Bi2GeSe4 (R-3m), electrons | r2SCAN+SOC (remark: The undoped crystal's own electrons and holes change the coefficient by 10 μV/K or more up to 10¹⁹ per cm³ at 600 K and up to 10¹⁹ at 900 K, and the second set's often at heavier doping and lower temperature too. Those values, of which some even have their sign reversed, hang on the gap, and on giving electrons and holes the same relaxation time. r2SCAN usually makes a gap too narrow. HSE06 gives these bands a gap of 0.33 eV) | maximum power factor divided by relaxation time at 300 K: 1.9 ×10¹⁰ W/(m K² s) | maximum power factor divided by relaxation time at 600 K: 13 ×10¹⁰ W/(m K² s) | maximum power factor divided by relaxation time at 900 K: 35 ×10¹⁰ W/(m K² s)
CdSiSb2 (I-42d) | r2SCAN+SOC (remark: The undoped crystal's own electrons and holes change the coefficient by 10 μV/K or more up to 10¹⁹ per cm³ at 900 K, and the second set's often at heavier doping and lower temperature too. Those values hang on the gap, and on giving electrons and holes the same relaxation time. r2SCAN usually makes a gap too narrow. HSE06 gives these bands a gap of 0.84 eV) | undoped electrical conductivity over relaxation time along the a axis at 300 K: 2.3e-05 ×10¹⁸ per Ω m s | undoped electrical conductivity over relaxation time along the a axis at 600 K: 0.011 ×10¹⁸ per Ω m s | undoped electrical conductivity over relaxation time along the a axis at 900 K: 0.15 ×10¹⁸ per Ω m s | intrinsic c-axis conductivity per unit relaxation time (σc/τ) at T = 300 K: 3.4e-05 ×10¹⁸ per Ω m s | intrinsic c-axis conductivity per unit relaxation time (σc/τ) at T = 600 K: 0.014 ×10¹⁸ per Ω m s | intrinsic c-axis conductivity per unit relaxation time (σc/τ) at T = 900 K: 0.17 ×10¹⁸ per Ω m s